[PET-MAD (a learned potential)] Ge hopping along Si⁰-Si²⁺-O at a Si(110)/SiO2 interface, model D (entry 25: Si-Si 2.35 Å, Si-O-Si 134°): defect formation energy E_form, taking the atom in crystalline silicon as the reference = 2.28 eV, energy barrier for the hop = 1.35 eV
[HSE06] O hopping along Si³⁺-S(for O)-Ge(for Si⁴⁺) at a Si(001)/SiO2 interface, model A (across 2: Si-O-Si 124°): defect formation energy E_form, taking the atom in crystalline silicon as the reference = 1.78 eV, energy barrier for the hop = 1.38 eV
[PET-MAD (a learned potential)] Si hopping along C(for Si⁰)-Si²⁺-O at a Si(001)/SiO2 interface, model B (entry 46: Si-Si 2.34 Å, Si-O-Si 150°) at +1.4% strain: defect formation energy E_form, taking the atom in crystalline silicon as the reference = 2.77 eV, ΔE of the hop = 1.25 eV
[PET-MAD (a learned potential)] O hopping along Si²⁺-NH(for O)-Si²⁺ at a Si(001)/SiO2 interface, model A (across 10: Si-O-Si 139°): defect formation energy E_form, taking the atom in crystalline silicon as the reference = 2.84 eV, energy barrier for the hop = 0.967 eV
[PET-MAD (a learned potential)] Si hopping along Si¹⁺-Si³⁺-O at a Si(110)/SiO2 interface, model C (entry 55: Si-Si 2.40 Å, Si-O-Si 142°) at -5.0% strain: defect formation energy E_form, taking the atom in crystalline silicon as the reference = 3.83 eV, energy barrier for the hop = 2.05 eV
[r2SCAN (VASP, on a learned potential's structure)] O–Si⁴⁺–O migration pathway of Pb around site 8 at the SiO2/Si(001) interface (model A, Si–O–Si = 134° and 125°, strain ε = +0.7%): defect formation energy E_form, taking the atom in crystalline silicon as the reference = 2.93 eV, ΔE of the hop = -0.848 eV
[HSE06] interfacial O-Si⁴⁺-O hop of As in Si(111)/SiO2 (model D, site 24, θ(Si-O-Si) = 145°, 134°): defect formation energy E_form, taking the atom in crystalline silicon as the reference = 3.35 eV, ΔE of the hop = 1.13 eV
[PET-MAD (a learned potential)] arsenic diffusion via the Si¹⁺-O-Sn route with tin substituted for Si⁴⁺ in model A of the Si(110)/SiO2 interface (across path 33, Si-O-Si bond angle 160°) at a strain of +0.7%: defect formation energy E_form, taking the atom in crystalline silicon as the reference = 2.96 eV, ΔE of the hop = -0.835 eV
[PET-MAD (a learned potential)] O hopping along Si⁴⁺-N(for O)-Si⁴⁺ in amorphous SiO2, model G (across 21: Si-O-Si 130°): defect formation energy E_form, taking the atom in crystalline silicon as the reference = 1.92 eV, energy barrier for the hop = 0.285 eV
[HSE06] P migrating along O-Si⁴⁺-O in a-SiO2 (model D, around site 128, Si-O-Si angles 150° and 133°): defect formation energy E_form, taking the atom in crystalline silicon as the reference = 4.53 eV, ΔE of the hop = -1.85 eV, energy barrier for the hop = 1.90 eV
[PET-MAD (a learned potential)] Ge(Si3+ site)-O-Si4+ migration pathway of arsenic in Si(111)/SiO2 interface structure A (strain -5.0%, across #33, Si-O-Si = 149 deg): defect formation energy E_form, taking the atom in crystalline silicon as the reference = 3.25 eV, ΔE of the hop = 1.22 eV
[PET-MAD (a learned potential)] -0.1%-strained Si(110)/SiO2 interface model A with C migrating across site 6 on the Si³⁺–O–Si⁴⁺ path (θ(Si–O–Si) = 131°): defect formation energy E_form, taking the atom in crystalline silicon as the reference = 4.51 eV, energy barrier for the hop = 0.742 eV
[PET-MAD (a learned potential)] tin jump along Si(IV)-O-Si(IV) in amorphous SiO2 with a single O vacancy (across bridge 27, Si-O-Si bond angle of 132°): defect formation energy E_form, taking the atom in crystalline silicon as the reference = 1.43 eV, ΔE of the hop = -0.345 eV
[HSE06] O jump along Si⁰→Si²⁺→O at the SiO2/Si(001) interface (structure A, entry no. 12, r(Si–Si) = 2.33 Å, θ(Si–O–Si) = 138°): defect formation energy E_form, taking the atom in crystalline silicon as the reference = -0.438 eV, ΔE of the hop = 4.60 eV, energy barrier for the hop = 5.04 eV
[HSE06] As hopping along Se(for Si³⁺)-O-Si⁴⁺ at a Si(110)/SiO2 interface, model A (across 6: Si-O-Si 131°): defect formation energy E_form, taking the atom in crystalline silicon as the reference = 0.852 eV, ΔE of the hop = -1.22 eV, energy barrier for the hop = 0 eV
[HSE06] B hopping along Se(for O)-Si⁴⁺-O at a Si(111)/SiO2 interface, model D (around 27: Si-O-Si 148° and 131°): defect formation energy E_form, taking the atom in crystalline silicon as the reference = 2.58 eV, ΔE of the hop = -0.387 eV, energy barrier for the hop = 0.0936 eV
[PET-MAD (a learned potential)] S hopping along O-Si⁴⁺-O in amorphous SiO2 with an oxygen vacancy (around 105: Si-O-Si 144° and 167°) at +1.0% strain: defect formation energy E_form, taking the atom in crystalline silicon as the reference = 1.82 eV, ΔE of the hop = -0.709 eV
[HSE06] Ga hopping along Si⁰-Si³⁺-O at a Si(110)/SiO2 interface, model E (entry 2: Si-Si 2.30 Å, Si-O-Si 121°): defect formation energy E_form, taking the atom in crystalline silicon as the reference = 1.10 eV, energy barrier for the hop = 0.216 eV
[PET-MAD (a learned potential)] carbon migration along Ge-Si¹⁺-O with germanium in place of Si⁰ in model C of the Si(110)/SiO2 interface (entry 47: Si-Si distance 2.35 Å, Si-O-Si angle 141°) at an applied strain of -2.0%: defect formation energy E_form, taking the atom in crystalline silicon as the reference = 1.67 eV, ΔE of the hop = 2.05 eV
[r2SCAN (VASP, relaxed, arrangements: 3)] Si hopping along O-Ge(for Si⁴⁺)-O at a Si(110)/SiO2 interface, model D (around 28: Si-O-Si 158° and 135°) at +3.0% strain: defect formation energy E_form, taking the atom in crystalline silicon as the reference = 2.51 eV, ΔE of the hop = -0.904 eV
[PET-MAD (a learned potential)] B hopping along O-Si⁴⁺-O at a Si(001)/SiO2 interface, model B (around 4: Si-O-Si 125° and 131°): defect formation energy E_form, taking the atom in crystalline silicon as the reference = 0.867 eV, ΔE of the hop = 2.29 eV
[r2SCAN (CP2K, on a learned potential's structure)] C hopping along CH2(for O)-Ge(for Si⁴⁺)-O at a Si(110)/SiO2 interface, model D (around 18: Si-O-Si 130° and 127°): defect formation energy E_form, taking the atom in crystalline silicon as the reference = -0.0028 eV, ΔE of the hop = 4.41 eV
[HSE06 (VASP, on relaxed structures, mesh: 4)] -2.4%-strained Si(111)/SiO2 interface model A with Ba migrating across site 22 on the Si³⁺–O–Si⁴⁺ path (θ(Si–O–Si) = 141°): defect formation energy E_form, taking the atom in crystalline silicon as the reference = -4.47 eV, ΔE of the hop = 0.894 eV
[PET-MAD (a learned potential)] K migrating along O-Si⁴⁺-O in a-SiO2 (model D, around site 21, Si-O-Si angles 117° and 128°): defect formation energy E_form, taking the atom in crystalline silicon as the reference = -4.61 eV, ΔE of the hop = -0.264 eV